First-principles data

tetragonal NpIr2Si2 (P4/nmm), neutral V(Ir) center (4-fold site), periodic cell with 40 atoms by LDA (remark: not the ground state) => density of states within about 0.4 eV of the Fermi level 1.756 states/eV per atom, spin polarisation near the Fermi level 68.51 %, net spin moment of the cell 27.69 μB, largest spin moment on one atom 3.311 μB
monoclinic Eu2ZnIn3 (Cm) by PET-OMat-S (machine-learned potential) => transverse speed of sound in a polycrystal 1.858 km/s, elastic Debye temperature 204.1 K
monoclinic AuTlBr4 (C2/m), sheet, layer count 1 by HISS+SOC => ionization energy 7.5 eV
Mg2NiAg (P4/mmm), (110) surface, 19.5 Å film by LDA (remark: doubtful: it includes the strain energy of another functional's geometry) => surface energy 1.2 J/m2
tetragonal InSn3 (I4/mmm) by PBEsol => density of states within about 0.2 eV of the Fermi level 0.477 states/eV per atom, mean Fermi velocity 12.36 10⁵ m/s, elastic constant C11 57.24 GPa, elastic constant C12 49.10 GPa, elastic constant C13 52.47 GPa, elastic constant C33 50.18 GPa
trigonal CdZn2STe2 (P3m1) by SevenNet-0 (machine-learned potential) => shear modulus (Hill average) 14.45 GPa, Young's modulus (Hill average) 39.10 GPa, elastic constant C11 66.66 GPa, elastic constant C12 33.90 GPa, elastic constant C13 30.83 GPa, elastic constant C33 75.10 GPa
CsCl-type YbIr (110) surface, 13.9 Å thick film by r²SCAN+SOC (remark: doubtful) => density of states within about 0.2 eV of the Fermi level 5.691 states/eV per atom
GeRhTe3, neutral V(Rh) center in a sheet, periodic cell with 30 atoms by HSE06 (remark: doubtful: a missing or small moment may come from starting with too little spin, or none) => calculated widest gap near the Fermi level 0.720 eV, calculated gap between filled and empty levels 0.000 eV
tetragonal BeAl2Te4 (I-4), neutral V(Al) center (site 2 of 2), periodic cell with 35 atoms by r²SCAN+D3(BJ) => net spin moment of the cell 1 μB, largest spin moment on one atom 0.115 μB
rhombohedral barium hexafluororhodate(IV) (BaRhF6) (R-3m), Cl(F) center, 1 of 18 replaced by LDA => density of states within about 0.4 eV of the Fermi level 0.716 states/eV per atom
monoclinic HfTa4Nb2C7 (C2/m), neutral V(C) center (next to 2 Nb and 4 Ta), periodic cell with 28 atoms by HSE06 => density of states within about 0.4 eV of the Fermi level 0.276 states/eV per atom
Sn8Si7C (P1), neutral Si vacancy (site 3 of 7), 32-atom cell by vdW-DF3-opt1 => density of states within about 0.4 eV of the Fermi level 0.222 states/eV per atom
cubic HfFe5 (F-43m) by PET-OMat-S (machine-learned potential) => bulk modulus 160 GPa
monoclinic ordered W0.6Mo0.4S2 (Cm), sheet, layer count 1 by HISS => electron affinity 4.1 eV
HfTi3P2 (I4mm) by SevenNet-0 (machine-learned potential) => volume 15 Å³/atom
trigonal Ba3NbFe2O9 (P-3m1) by LDA (remark: doubtful: the average over energy may be far from the value at the Fermi level itself, and can even change the other way) => density of states within about 0.4 eV of the Fermi level 0.260 states/eV per atom, spin polarisation near the Fermi level -44.65 %
monoclinic copper germanate (CuGeO3) (C2/m) by rVV10 (remark: not the ground state) => net moment 0.2 μB/atom
monoclinic Ti2VSn2S10 (C2/m), sheet, 2 layers thick by rVV10 => work function 6.1 eV
stannite Cu2HgSnSe4 (I-42m), Ti substituting for Cu, 1 in 8 by SevenNet-l3i5 (machine-learned potential) => substitution energy -1.0 eV
orthorhombic BTO (BaTiO3) (C2221), S(O) center (site 3 of 5), 1 of 18 replaced by r2SCAN (remark: doubtful) => substitution energy 3.5 eV
trigonal ordered Hf0.5Ti1.5SiC3 (P3m1), Zr(Hf) center, 1 of 4 replaced by GW (G0W0@r²SCAN) => calculated widest gap near the Fermi level 1.153 eV, calculated gap between filled and empty levels 1.153 eV
Mo3S2Se4, sheet by SG4 (remark: doubtful) => electron affinity 3.5 eV
monoclinic K2S2O5 (010) surface (P21/m), 6.1 Å thick film by HSE06 => surface energy 0.3 J/m2
tetragonal Y5Pd4In (P4/mmm) by r²SCAN+SOC (remark: doubtful: it includes the strain energy of another functional's geometry) => energy of formation -0.9 eV/atom